{"compound": "ScTeBr", "space_group": "C2/m", "method": "rVV10", "lowest Γ-point phonon frequency excluding acoustic modes (imaginary reported as negative) [1/cm]": 31.38}
{"compound": "Sr3Hf2PbO9", "space_group": "P-3m1", "system": "lattice parameters set to Ba3Hf2PbO9 values", "method": "PBEsol0", "calculated energy band gap [eV]": 5.37}
{"compound": "Ba2LiAuAs2", "space_group": "P-6m2", "system": "(10-10) biaxial strain, ε = -1%", "method": "HSE", "cell volume per atom [Å3/atom]": 26.9}
{"compound": "MgHf2Zn", "space_group": "P4mm", "method": "r²SCAN", "cell volume per atom [Å3/atom]": 20.0}
{"compound": "Cd2OSe", "space_group": "Pnma", "method": "SevenNet-l3i5 (machine-learned potential)", "formation energy [eV per atom]": -0.72}
{"compound": "Hf3SiO8", "space_group": "I-42m", "system": "lattice parameters set to Hf3GeO8 values", "method": "HSE06+BSE", "E_B of the lowest-lying direct exciton [eV]": 0.802, "excitation energy of the lowest-lying bright excitonic state [eV]": 5.967, "n at 589 nm including e–h interaction": 2.121}
{"compound": "Pd3In", "space_group": "Pm-3m", "system": "uniaxial [001] strain of +2%", "method": "HSE", "calculated energy band gap [eV]": 0.00}
{"compound": "PdCuSc2", "space_group": "Fm-3m", "method": "GGA-PBEsol", "cell volume per atom [Å3/atom]": 17.1}
{"compound": "Gd2Ni2GeSi", "space_group": "P-6m2", "method": "GGA-PBEsol", "transverse sound velocity v_t of the polycrystalline aggregate [km/s]": 1.809, "Debye temperature derived from elastic moduli [K]": 231.0}
{"compound": "InGaSn2", "space_group": "P4/mmm", "method": "PET-MAD-S 1.6 (machine-learned potential)", "elastic stiffness coefficient c11 [GPa]": 56.26, "elastic stiffness coefficient c12 [GPa]": 41.32, "elastic stiffness coefficient c13 [GPa]": 41.60, "elastic stiffness coefficient c33 [GPa]": 50.55, "elastic stiffness coefficient c44 [GPa]": 10.67}
{"compound": "Al2InBNP3", "space_group": "Cm", "method": "HSE", "calculated energy band gap [eV]": 0.72}
{"compound": "Rb2NaGaI4", "space_group": "P2/m", "system": "at 4 GPa", "method": "HSE", "calculated lowest direct bandgap [eV]": 3.570}
{"compound": "ZnAl2SeTe3", "space_group": "P1", "system": "-2.25% uniaxial strain along [001]", "method": "GGA-PBEsol", "remark": "without LO-TO splitting", "top zone-centre optical mode [1/cm]": 346}
{"compound": "beta-SiC", "system": "shear strain of +2.25% between the [110] and [001] directions", "method": "PET-OMat-S (machine-learned potential)", "strain energy [meV atom⁻¹]": 3.884, "shear component of the stress tensor [GPa]": 5.271}
{"compound": "ZrTa2Nb2", "space_group": "C2/m", "method": "r²SCAN", "formation energy [eV per atom]": 0.07}
{"compound": "Hg3SbAs2P3", "space_group": "Cm", "method": "rVV10", "formation energy [eV per atom]": 0.07}